{"compound": "amorphous InGaZnO₄ (a-InGaZnO₄)", "system": "O atom (bonded to 1 In, 1 Ga and 1 Zn; 2.80 Å from the defect) at an O vacancy holding one H (charge -1; as H on metal; the missing O was bonded to 1 In, 1 Ga and 1 Zn; nearest metals In at 1.5 Å, Ga at 1.6 Å, Ga at 2.6 Å, Ga at 3.5 Å and Ga at 3.6 Å)", "method": "r2SCAN", "remark": "not checked against measurements; a learned potential made the glass; the structure isn't a minimum in HSE06; metals trap two of the electrons, and in HSE06 such forms are almost never as stable as charge +1; without the cell's charged background, about 0.2 eV higher per unit of positive charge; with the core hole its sign may differ", "initial-state O 1s binding-energy shift (relative to its element's mean in the defect-free film) [eV]": -0.45, "initial-state O 1s binding-energy shift (relative to the same atom without the defect) [eV]": -0.17}
{"compound": "α-quartz SiO2", "space_group": "P3221", "system": "B on Si's site next to N on O's site, charge 0, spin 1, about C1 symmetry", "method": "PBEsol on HSE06 geometries", "remark": "such values missed their lab check; the ground state is unsure; HSE06, which gave the structure, may spread the hole too far; not corrected for spin contamination; values under 150 MHz may be the supercell's", "zero-field splitting D (spin-spin part only) [MHz]": 39265, "size of the zero-field splitting E (spin-spin part only) [MHz]": 52}
{"compound": "H-terminated Si(100)-(2×1) (one H per dimer atom)", "system": "etch step (*Si)2(*SiH)Si(NH2) + HF(g) → (*Si)2SiF(NH2) + *SiH2 (HF breaking the Si-Si dimer bond), 1.18 nm² cell", "method": "transition-state theory on rev-vdW-DF2//r2SCAN+rVV10", "remark": "r2SCAN+rVV10 missed its lab check on barriers", "log10 of the rate of crossing the barrier in s⁻¹ (from the gas at 1 Torr, per free site, 25 °C)": -12.2, "log10 of the rate of crossing the barrier in s⁻¹ (from the gas at 1 Torr, per free site, 250 °C)": -5.7, "log10 of the rate of crossing the barrier in s⁻¹ (from the gas at 1 Torr, per free site, 600 °C)": -2.1, "log10 of the rate constant of crossing the barrier in s⁻¹ (from the adsorbed state, 25 °C)": -10.2, "log10 of the rate constant of crossing the barrier in s⁻¹ (from the adsorbed state, 250 °C)": -0.1, "log10 of the rate constant of crossing the barrier in s⁻¹ (from the adsorbed state, 600 °C)": 5.4}